Calculated properties

When LaNi4P3 (P4/mmm) is calculated with r²SCAN, the unscreened plasma energy of the conduction electrons is 4.33 eV, the lowest principal unscreened plasma frequency is 3.36 eV, the first (lowest) plasmon energy is 16.64 eV, the −ε′/ε″ (633 nm) is 0.43, the solar absorptance α_s (opaque) is 39 % and the luminous transmittance of a 10 nm thick film is 39 %. When HfTiAg4 (P4/mmm) is calculated with r²SCAN, the unscreened plasma energy of the conduction electrons is 2.86 eV, the lowest principal unscreened plasma frequency is 2.22 eV, the first (lowest) plasmon energy is 10.68 eV, the solar absorptance α_s (opaque) is 47 %, the luminous transmittance of a 10 nm thick film is 26 % and the width of the photon-energy range with hyperbolic dispersion is 0.00 eV. When BiGaLa2 (Cmcm) is calculated with r2SCAN+rVV10, the unscreened plasma energy of the conduction electrons is 1.79 eV, the lowest principal unscreened plasma frequency is 0.82 eV, the first (lowest) plasmon energy is 11.31 eV, the solar absorptance α_s (opaque) is 57 %, the luminous transmittance of a 10 nm thick film is 31 % and the width of the photon-energy range with hyperbolic dispersion is 0.00 eV. When Al2CaPd (Cmcm) is calculated with r²SCAN, the unscreened plasma energy of the conduction electrons is 5.08 eV, the lowest principal unscreened plasma frequency is 4.05 eV, the first (lowest) plasmon energy is 13.40 eV, the −ε′/ε″ (633 nm) is 0.24, the solar absorptance α_s (opaque) is 38 % and the luminous transmittance of a 10 nm thick film is 34 %. When LaMg4Co (Pmma) is calculated with r²SCAN, the unscreened plasma energy of the conduction electrons is 3.27 eV, the lowest principal unscreened plasma frequency is 2.89 eV, the first (lowest) plasmon energy is 11.01 eV, the −ε′/ε″ (633 nm) is 0.35, the solar absorptance α_s (opaque) is 38 % and the luminous transmittance of a 10 nm thick film is 25 %. We ran r²SCAN on CuAgAu2 (P4/mmm) and found that its unscreened plasma energy of the conduction electrons is 8.48 eV, its lowest principal unscreened plasma frequency is 7.68 eV, its −ε′/ε″ (633 nm) is 2.5, its solar absorptance α_s (opaque) is 20 %, its luminous transmittance of a 10 nm thick film is 50 % and its width of the photon-energy range with hyperbolic dispersion is 0.00 eV. We ran r²SCAN on IrTi3 (Immm) and found that its unscreened plasma energy of the conduction electrons is 3.74 eV, its lowest principal unscreened plasma frequency is 3.08 eV, its first (lowest) plasmon energy is 13.64 eV, its −ε′/ε″ (633 nm) is 0.03, its solar absorptance α_s (opaque) is 41 % and its luminous transmittance of a 10 nm thick film is 18 %. When PdPt2Te4 (C2/m) is calculated with r²SCAN, the unscreened plasma energy of the conduction electrons is 3.35 eV, the lowest principal unscreened plasma frequency is 3.16 eV, the first (lowest) plasmon energy is 18.53 eV, the −ε′/ε″ (633 nm) is 0.57, the solar absorptance α_s (opaque) is 38 % and the luminous transmittance of a 10 nm thick film is 29 %. We ran r²SCAN on Ba2Au17 (R-3m) and found that its unscreened plasma energy of the conduction electrons is 3.60 eV, its lowest principal unscreened plasma frequency is 3.03 eV, its −ε′/ε″ (633 nm) is 0.91, its solar absorptance α_s (opaque) is 33 %, its luminous transmittance of a 10 nm thick film is 40 % and its width of the photon-energy range with hyperbolic dispersion is 0.00 eV. When In3Sn2 (R-3m) is calculated with r²SCAN, the unscreened plasma energy of the conduction electrons is 9.56 eV, the lowest principal unscreened plasma frequency is 9.11 eV, the first (lowest) plasmon energy is 11.82 eV, the −ε′/ε″ (633 nm) is 2.0, the solar absorptance α_s (opaque) is 11 % and the luminous transmittance of a 10 nm thick film is 12 %. When GaPtZn (Cm) is calculated with r²SCAN, the unscreened plasma energy of the conduction electrons is 7.36 eV, the lowest principal unscreened plasma frequency is 6.36 eV, the first (lowest) plasmon energy is 15.21 eV, the −ε′/ε″ (633 nm) is 1.6, the solar absorptance α_s (opaque) is 25 % and the luminous transmittance of a 10 nm thick film is 37 %. When FeMgPdRh (F-43m) is calculated with r²SCAN, the unscreened plasma energy of the conduction electrons is 4.73 eV, the first (lowest) plasmon energy is 15.83 eV, the −ε′/ε″ (633 nm) is 0.01, the solar absorptance α_s (opaque) is 41 %, the luminous transmittance of a 10 nm thick film is 23 % and the avg. Im ε_inter for λ from 800 to 2500 nm is 29. We ran r²SCAN on HfMgPdRh (F-43m) and found that its unscreened plasma energy of the conduction electrons is 5.61 eV, its first (lowest) plasmon energy is 13.41 eV, its −ε′/ε″ (633 nm) is 0.40, its solar absorptance α_s (opaque) is 39 %, its luminous transmittance of a 10 nm thick film is 47 % and its avg. Im ε_inter for λ from 800 to 2500 nm is 31. We ran r²SCAN on Ga3IrMg2 (P6_3/mmc) and found that its unscreened plasma energy of the conduction electrons is 4.94 eV, its lowest principal unscreened plasma frequency is 4.54 eV, its first (lowest) plasmon energy is 16.21 eV, its solar absorptance α_s (opaque) is 44 %, its luminous transmittance of a 10 nm thick film is 22 % and its width of the photon-energy range with hyperbolic dispersion is 0.00 eV. When CaPd6Sc (P4/mmm) is calculated with r²SCAN, the unscreened plasma energy of the conduction electrons is 4.33 eV, the lowest principal unscreened plasma frequency is 4.25 eV, the first (lowest) plasmon energy is 9.03 eV, the solar absorptance α_s (opaque) is 46 %, the luminous transmittance of a 10 nm thick film is 18 % and the width of the photon-energy range with hyperbolic dispersion is 0.00 eV. We ran r2SCAN+rVV10 on Ag2CuSbTe4 (I-42m) and found that its unscreened plasma energy of the conduction electrons is 2.08 eV, its lowest principal unscreened plasma frequency is 1.70 eV, its first (lowest) plasmon energy is 13.95 eV, its solar absorptance α_s (opaque) is 66 %, its luminous transmittance of a 10 nm thick film is 45 % and its width of the photon-energy range with hyperbolic dispersion is 0.00 eV.